formula & system & theory & remark & thermochemical threshold energy at 0 K [eV] \\
\hline
Br-loss channel forming WCl$_2$⁻ in DEA to gaseous WCl$_2$Br & - & r2SCAN-D4//ωB97X-D3(BJ) & not checked against measurements; includes a large, rough spin-orbit shift; a ground state's spin is unsure & 2.26 \\
gas-phase dissociative electron attachment e⁻ + WOF4(NHMe2) → WOF3(NHMe2)⁻ + F & - & ωB97M-V//ωB97X-D3(BJ) & not checked against measurements; a ground state's spin is unsure & 4.10 \\
appearance of F⁺ from gaseous InF$_3$ under electron impact (co-products: InF$_2$ + 2 e⁻) & - & B2GP-PLYP-D3(BJ)//ωB97X-D3(BJ) & not checked against measurements & 21.67 \\
the gas-phase dissociative electron attachment e⁻ + MnH(CO)2 → MnH(CO)⁻ + CO & - & PBE0-D3(BJ)//ωB97X-D3(BJ) & not checked against measurements; a ground state's spin is unsure & 0.16 \\
the gas-phase dissociative electron attachment e⁻ + MoFCl → MoCl + F⁻ & - & CCSD(T)//ωB97X-D3(BJ) & not checked against measurements & 1.76 \\
gas-phase dissociative ionization e⁻ + GeMe3Cl → GeMe2Cl⁺ + CH3 + 2 e⁻ & - & r2SCAN-D4//ωB97X-D3(BJ) & not checked against measurements & 10.13 \\
gas-phase dissociative ionization e⁻ + RuCpCl(CO)2 → RuCp(CO)2⁺ + Cl + 2 e⁻ & - & PBE0-D3(BJ)//ωB97X-D3(BJ) & not checked against measurements & 10.23 \\
the gas-phase dissociative ionization e⁻ + BCl(NH3) → B(NH3)⁺ + Cl + 2 e⁻ & - & PBE0-D3(BJ)//ωB97X-D3(BJ) & not checked against measurements & 10.97 \\
the gas-phase ion-pair formation e⁻ + In(dmp) → In⁻ + dmp⁺ (rearranged) + e⁻ & dmp: 3-dimethylaminopropyl & B2GP-PLYP-D3(BJ)//ωB97X-D3(BJ) & not checked against measurements; an atom's spin-orbit lowering may be too small & 7.21 \\
gas-phase ion-pair dissociation e⁻ + CuHF → CuF⁺ + H⁻ + e⁻ & - & PBE0-D3(BJ)//ωB97X-D3(BJ) & not checked against measurements & 11.62 \\
gas-phase dissociative ionization e⁻ + SiEt2Cl → SiEt2 + Cl⁺ + 2 e⁻ & - & B2GP-PLYP-D3(BJ)//ωB97X-D3(BJ) & not checked against measurements & 16.72 \\
the gas-phase dissociative ionization e⁻ + BrCN → CBr⁺ + N + 2 e⁻ & parent molecule: cyanogen bromide & B2GP-PLYP-D3(BJ)//ωB97X-D3(BJ) & this method's mean absolute error is over its lab check's limit & 16.78 \\
gas-phase dissociative electron attachment e⁻ + TaMeCl → TaMe + Cl⁻ & - & r2SCAN-D4//ωB97X-D3(BJ) & not checked against measurements; a ground state's spin is unsure & 1.57 \\
gas-phase ion-pair formation e⁻ + HfCp2(OMe) → HfCp2⁺ + OCH3⁻ + e⁻ & - & ωB97M-V//ωB97X-D3(BJ) & not checked against measurements & 8.83 \\
PCl$_3$⁺ formation from gas-phase PCl$_4$ (e⁻ + PCl$_4$ → PCl$_3$⁺ + Cl + 2e⁻) & - & r2SCAN-D4//ωB97X-D3(BJ) & not checked against measurements & 10.74 \\
the gas-phase dissociative ionization e⁻ + AlCpMe2 → AlMe2⁺ + Cp + 2 e⁻ & - & PBE0-D3(BJ)//ωB97X-D3(BJ) & not checked against measurements & 9.51 \\